First-principles data

1. Cu1 Ge3 Pd4 Sr2 (space group P-4m2): r2SCAN hyperbolic bandwidth 0.00 eV, average interband dielectric loss factor ε″ over the 800–2500 nm band 32
2. S5 Sb1 Sr2 Zn1 (space group Cmc2_1): r2SCAN strontium 4d density of states at the Fermi energy per eV per strontium atom 0.083, zinc 3d density of states at the Fermi energy per eV per zinc atom 0.011, antimony 5s density of states at the Fermi energy per eV per antimony atom 0.73, antimony 5p density of states at the Fermi energy per eV per antimony atom 0.049, sulfur 3p density of states at the Fermi energy per eV per sulfur atom 0.43